## Ba3Sr4Au4 (#71)
r²SCAN results
enthalpy of formation: -0.6 eV/atom

## Na5TlO4 (#61)
r²SCAN results
distance between the nearest thallium and oxygen atoms: 2.15 angstrom
distance between the nearest sodium and oxygen atoms: 2.28 angstrom

## La3Sn (Pm-3m)
r²SCAN results
normalized volume derivative of the magnetic moment, (V/M)(dM/dV): 12.7
bulk modulus B: 41.6 GPa

## KNp4O12 (C2/m)
r2SCAN+U results
enthalpy of formation: -2.9 eV/atom

## Ra4CaCu2O6(CO3) (Amm2)
r2SCAN+U results
remark: Its Cu is formally divalent, but has no moment here. Opposed spins weren't tried, and may lie lower and have a far wider gap, so this state and its values may be false
mean net atomic charge of Ra from Bader analysis: 1.60 e
mean net atomic charge of Ca from Bader analysis: 1.55 e
mean net atomic charge of Cu from Bader analysis: 0.81 e
mean net atomic charge of C from Bader analysis: 2.31 e
mean net atomic charge of O from Bader analysis: -1.32 e

## CsMgMn2Cl8 (#147)
r2SCAN+U+rVV10 results
distance between the nearest manganese and chlorine atoms: 2.26 angstrom
distance between the nearest magnesium and chlorine atoms: 2.50 angstrom
distance between the nearest cesium and chlorine atoms: 3.61 angstrom

## Ca2NiPdZn (#44)
r²SCAN results
cell volume per atom: 20 Å3/atom

## Hf2FeIr (#123)
r²SCAN results
N(EF) including spin-orbit coupling: 0.45 per eV per atom
cohesive energy with SOC: 6.38 eV/atom

## PdGeAs4 (#14)
HSE results
computed band gap Eg: 0.0 eV

## cubic potassium trifluoromanganate
r2SCAN+U results
elastic modulus c11: 128 GPa
elastic modulus c12: 39.6 GPa
elastic modulus c44: 25.0 GPa
experiment: C11 = 115.3 GPa (perovskite, 293 K, sound velocity), C12 = 39.7 GPa (perovskite, 293 K, sound velocity), C44 = 25.6 GPa (cubic, single crystal, Brillouin scattering)

## NiTeSe3 (#12)
r²SCAN results
distance between the nearest nickel and selenium atoms: 2.33 angstrom
distance between the nearest tellurium and selenium atoms: 2.77 angstrom

## kesterite Ag2ZnSnTe4
r2SCAN+rVV10 shifted to the HSE06 gap results
refractive index in the long-wavelength limit: 3.19
high-frequency dielectric constant ε∞: 10.2
index of refraction at 589 nm: 2.97
Δn(λ → ∞): 0.026
optical anisotropy Δn (589 nm): 0.206
direct absorption onset at α = 1 μm⁻¹: 0.98 eV

## Co2Ni2Ga (#166)
r²SCAN results
free-carrier plasma energy without interband screening: 3.51 eV
minimum unscreened plasma energy over polarizations: 3.45 eV
lowest plasmon excitation energy: 15.53 eV
quasi-static Q_LSPR (−ε1/ε2) at 633 nm: 0.39
solar absorptance of an opaque sample: 37 %
visible transmittance T_vis at a film thickness of 10 nm: 24 %

## La3Cu2Ag2 (#12)
r²SCAN results
Vzz(Cu): 6.12 ×10²¹ V/m²
Cu quadrupolar asymmetry parameter ηQ: 0.19
Cu NQCC (absolute value): 32.5 MHz
maximum copper nuclear quadrupole resonance (NQR) frequency: 16.4 MHz
Vzz(Ag): -9.32 ×10²¹ V/m²
Ag quadrupolar asymmetry parameter ηQ: 0.00

## Sr3Pm2UP6 (#12)
r2SCAN+rVV10 results
average QTAIM atomic volume of Sr: 19.3 Å^3
average QTAIM atomic volume of Pm: 19.4 Å^3
average QTAIM atomic volume of U: 19.5 Å^3
average QTAIM atomic volume of P: 32.8 Å^3

## Sr2Pd3Sb2 (#12)
r²SCAN results
DOS at EF: 0.39 per eV per atom

## Ca3CuGe3 (#12)
r²SCAN results
free-carrier plasma energy without interband screening: 2.66 eV
minimum unscreened plasma energy over polarizations: 1.72 eV
lowest plasmon excitation energy: 13.87 eV
solar absorptance of an opaque sample: 57 %
visible transmittance T_vis at a film thickness of 10 nm: 26 %
spectral extent of optical hyperbolicity: 0.22 eV

## CuMg(SeO3)2 (C2/m)
HSE results
max abs(m) in Cu atomic spheres: 0.73 μB

## Y2CuAuSi2 (#187)
HSE results
computed band gap Eg: 0.0 eV

## Sc2Fe3Ru (#194)
r²SCAN results
saturation magnetic polarisation Js: 0.80 T
P(EF): -18 %

## NaGeSbO5 (#15)
r²SCAN results
Pugh ratio (K/G): 1.97
longitudinal sound velocity: 5.92 km/s
transverse sound velocity: 3.26 km/s
vm: 3.63 km/s
Debye temperature TD: 468 K
theoretical minimum κL: 1.3 W m-1 K-1

## Ca2Ag3 (#64)
r²SCAN results
DOS at EF: 0.45 per eV per atom

## Hf2Se3 (#15)
r²SCAN results
lightness in the CIE L*a*b* color space: 55
CIELAB a*: 11
CIELAB b* (+ yellow, − blue): 1
CIELAB chroma: 11

## Zr2AgGa3 (#8)
r²SCAN results
free-carrier plasma energy without interband screening: 3.14 eV
minimum unscreened plasma energy over polarizations: 2.59 eV
lowest plasmon excitation energy: 15.05 eV
solar absorptance of an opaque sample: 47 %
visible transmittance T_vis at a film thickness of 10 nm: 23 %
spectral extent of optical hyperbolicity: 0.00 eV

## Ag2Cr3SbS8 (#166)
r²SCAN results
maximum sphere-projected spin moment: 2.75 μB

## NaAg2CrBr6 (#146)
r2SCAN+U+rVV10 results
in-plane (ab) hole effective mass: 4.3 m_0
hole effective mass along [001]: 3.2 m_0

## La6CO3N2 (#12)
r²SCAN results
shear modulus: 66.0 GPa
E-modulus: 168 GPa
Poisson's ratio ν: 0.28
density: 6.99 g/cm^3
bulk modulus B: 125 GPa
universal elastic anisotropy index: 0.07

## C16H12Br2N4Zn (#2)
r2SCAN+rVV10 results
cell volume per atom: 11 Å3/atom

## AgHgBr2Cl (#11)
r2SCAN+rVV10 results
distance between the nearest mercury and chlorine atoms: 2.37 angstrom
distance between the nearest mercury and bromine atoms: 2.47 angstrom
distance between the nearest silver and bromine atoms: 2.70 angstrom

## RbMg2Cd2Sb3 (#47)
r2SCAN+rVV10 shifted to the HSE06 gap results
refractive index in the long-wavelength limit: 3.29
high-frequency dielectric constant ε∞: 10.9
index of refraction at 589 nm: 4.12
Δn(λ → ∞): 0.170
optical anisotropy Δn (589 nm): 0.552
direct absorption onset at α = 1 μm⁻¹: 1.01 eV

## ZnAl2 (#164)
r²SCAN results
imaginary part of the interband dielectric function at 3 eV: 8.8
imaginary part of the interband dielectric function at 5 eV: 1.5

## Cr3NiSb4 (#164)
r²SCAN results
intensity reflection coefficient at 450 nm: 45 %
intensity reflection coefficient at 550 nm: 50 %
intensity reflection coefficient at 633 nm: 48 %
intensity reflection coefficient at 650 nm: 49 %